Simulation summary

We ran PBEsol on TiPtSi (F-43m) and found that its bulk modulus is 180 GPa.
We ran PBE+U on SrYNiO<sub>4</sub> (Pnma) and found that its net spin moment is 0.1 μB per atom.
When AuAg<sub>2</sub>In (P3m1) (+2.4% (11-20) biaxial strain) is calculated with PBEsol (remark: doubtful: it includes the strain energy of another functional's geometry), the E(ε) − E(0) is 11.12 meV atom⁻¹.
When SnSi<sub>5</sub> (Cmc2<sub>1</sub>) is calculated with SevenNet-l3i5 (machine-learned potential), the formation energy from the elements is 0.2 eV per atom.
We ran PBEsol on a sheet of SnSeTe and found that its mean NN distance is 2.837 Å, its vertical distance between the top and bottom atoms is 3.945 Å, its unit cell dimension a is 3.708 Å, its unit-cell edge length b is 6.747 Å and its mean bond length between the Sn site and its 6 nearest neighbours is 2.877 Å.
When SnSi3Ge4 (Cm) is calculated with PBE, the density of states within about 0.4 eV of the Fermi energy is 0.074 states/eV per atom and the E<sub>rel</sub> (reference: Cm ordering, 33% unlike pairs) is 8.736 meV atom⁻¹.
When Zr2HfTaGe4 (Pmmm) (+1% biaxial strain in the (010) plane, other dimensions held) is calculated with optB88-vdW, the density of states within about 0.2 eV of the Fermi energy is 0.452 states/eV per atom.
We ran EAM (force field) on NiAg (R-3m) and found that its softest optical mode frequency at q = 0 (negative if unstable) is 94.14 cm⁻¹.
We ran HSE06 on a free-standing 2D crystal of tin diselenide and found that its ionization energy is 6.6 eV.
We ran PET-OMAD-S (machine-learned potential) on PbZnSeTe (R3m) and found that its C<sub>44</sub> is 24.92 GPa, its Voigt-Reuss-Hill Poisson ratio ν<sub>VRH</sub> is 0.333, its v<sub>L</sub> (polycrystal) is 3.198 km s⁻¹, its aggregate shear-wave velocity V<sub>S</sub> is 1.600 km s⁻¹ and its Debye temperature Θ<sub>D</sub> from the average sound velocity is 182.3 K.
We ran MEAM (force field) on NiPt (R-3m) (uniaxial [0001] strain of +2.4%) and found that its E(ε) − E(0) is 5.024 meV atom⁻¹ and its applied uniaxial stress (σ > 0 for tension) is 5.060 GPa.
We ran MACE-MPA-0 (machine-learned potential) on ordered CdS<sub>0.5</sub>Se<sub>0.5</sub> (P4/mmm) and found that its volume per atom is 22 Å³/atom.
When FeCoNi (P3m1) (shear strain of +3.6% between the [0001] and [1-100] directions) is calculated with r²SCAN, the density of states within about 0.2 eV of the Fermi energy is 0.889 states/eV per atom, the average electron speed at the Fermi level is 3.283 10⁵ m/s, the spin polarization near the Fermi level is -69.28 % and the largest atomic spin magnetic moment is 2.894 μ_B.
When VFe2Si (Fm-3m) is calculated with SCAN, the computed band gap is 0.0 eV.
When In<sub>3</sub>PSb<sub>2</sub> (Imm2) is calculated with PET-OMat-S (machine-learned potential), the formation energy from the elements is -0.1 eV per atom.
Experimentally, SiHfO4 (amorphous) has a band gap of 6.0 eV. When SiHfO4 (Cmmm) is calculated with revTPSS, the computed band gap is 1.9 eV.
When Cu<sub>2</sub>NCl (C2) is calculated with PET-MAD-S 1.6 (machine-learned potential), the formation energy from the elements is 0.2 eV per atom.
Measurements on Cd (P63/mmc) find a bulk modulus of 49.03 GPa (298 K). When cadmium (I4/mmm) is calculated with optB88-vdW, the bulk modulus is 40 GPa.
We ran rev-vdW-DF2 on Zn<sub>2</sub>Ge<sub>3</sub>Pb<sub>3</sub>O<sub>8</sub> (P4mm) (remark: doubtful: the gap is so narrow that the bands may be inverted) and found that its harmonic mean of the directional hole effective masses is 0.805 mₑ.
When Pb<sub>2</sub>TiSnO<sub>6</sub> (P4/mmm) is calculated with PBE0, the computed band gap is 3.8 eV.
When TlInTi<sub>2</sub>S<sub>6</sub> (Pmm2) is calculated with PBEsol, the formation energy from the elements is -0.8 eV per atom.
Experimentally, Co (Im-3m) has a = 2.82 Å (bcc). Experimentally, Co (α) has a density of 8.9 g/cm³ (293 K). We ran PBEsol on bcc cobalt and found that its crystal density is 9.256 g/cc, its mean NN distance is 2.395 Å, its unit cell dimension a is 2.765 Å and its mean bond length between the Co site and its 8 nearest neighbours is 2.395 Å.
When HgTe (P3221) (+1% biaxial strain in the (0001) plane) is calculated with PBE, the softest optical mode frequency at q = 0 (negative if unstable) is 17.57 cm⁻¹.
We ran r2SCAN+rVV10 on platinum ditelluride (P-3m1) and found that its density of states within about 0.2 eV of the Fermi energy is 0.379 states/eV per atom and its average electron speed at the Fermi level is 5.496 10⁵ m/s.
When NiAgSn<sub>8</sub> (C222) is calculated with PBEsol, the formation energy from the elements is -0.1 eV per atom.
We ran LDA on a free-standing 2D crystal of BiSbTe<sub>3</sub> (strained +6% along both in-plane axes) (remark: without LO-TO splitting) and found that its highest-frequency Γ mode without LO–TO splitting is 146 cm⁻¹.
As measured, unstrained SrTiO3 (Pm-3m) has a smallest direct gap of 3.74 eV (photoelectrolysis quantum efficiency). We ran GW (G0W0 from PBE) on cubic strontium titanate (Pm-3m) (+1.6% (001) biaxial strain) and found that its computed lowest direct band-gap energy E<sub>dir</sub> is 3.466 eV.
When ordered Ga<sub>0.5</sub>Al<sub>0.5</sub>N (Pmn2<sub>1</sub>) is calculated with GW (G0W0 from PBE), the computed band gap is 4.1 eV.
When ordered Sn<sub>0.25</sub>Ge<sub>0.25</sub>Si<sub>0.5</sub>O<sub>2</sub> (Imm2) (uniaxial [010] strain of +1%) is calculated with r²SCAN, the harmonic mean of the directional hole effective masses is 1.382 mₑ, the E(ε) − E(0) is 1.110 meV atom⁻¹ and the applied uniaxial stress (σ > 0 for tension) is 4.340 GPa.
We ran PBEsol on TiNbRu<sub>2</sub> (P4/mmm) and found that its volume per atom is 15 Å³/atom.
We ran PBE on NbTiSiGe (Pmmm) and found that its formation energy from the elements is -0.4 eV per atom.
We ran LDA on ordered ZnS<sub>0.5</sub>Se<sub>0.5</sub> (R3m) (uniaxial [1-100] strain of +2.25%) and found that its computed band gap is 1.0 eV.